Calculated properties

compound	symmetry	case	method	relative change in the (0001) interplanar spacing [%]
NbWTe4	P-6m2	+1% biaxial strain in the (0001) plane	rev-vdW-DF2	-0.698
K4ZnCSe	#160	(0001) in-plane biaxial strain of -3%	DFT-PBE	1.230